DFT results

We ran WC on Fe6PtNi [P4/mmm] (-2.25% biaxial strain in the (110) plane) and found that its total magnetic moment per atom is 2.1 μB per atom. We ran revPBE on Co2NiMn [I4/mmm] and found that its total magnetic moment per atom is 1.7 μB per atom. We ran PBE on CoSi [Pm-3m] (on the lattice of RuSi) and found that its total magnetic moment per atom is 0.4 μB per atom. When LaCoIn2 [Cmcm] is calculated with PBE, the total magnetic moment per atom is 0.1 μB per atom.